TiMoVN3 (Imm2), at 6 GPa by r2SCAN => mean atomic volume 9.3 Å3/atom
CGe₃ (P3m1, #156) by PBEsol (remark: doubtful) => ⟨vF⟩ 4.590 10⁵ m/s